Computed values

Crystal & System & Functional & Remark & Result \\
\hline
amorphous SiO$_{2}$ with 4.1 OH/nm² & band of the O-H stretch of hydrogen-bonded OH bonded to Si (the lower in wavenumber of 2 such; one mode per cell) at the reacting site before the step O-H* + O-SiH3* → (O)2SiH2* + H2 (earlier: SiH3(NiPr2) binds at O-H and loses NiPr2 as HNiPr2), 1.5 nm² surface cell & rev-vdW-DF2 & such values missed their lab check in r2SCAN+rVV10; one small patch, and a learned potential made the glass & wave number (harmonic) 3315 cm⁻¹ \\
Si(001)(2×1)-H & band of the antisymmetric B-H stretch of BH2 bonded to two Ge (one mode per cell) at the reacting site after the step BH3(g) + H* → BH2* + H2(g) (at a surface Ge atom next to Ge), 2.4 nm² surface cell & r²SCAN+rVV10 & the product may have lower forms & wave number (harmonic) 2588 cm⁻¹; Morse estimate of the anharmonic vibrational wave number 2485 cm⁻¹; harmonic wavenumber ν̃ of the deuterated analogue (D instead of H) 1936 cm⁻¹ \\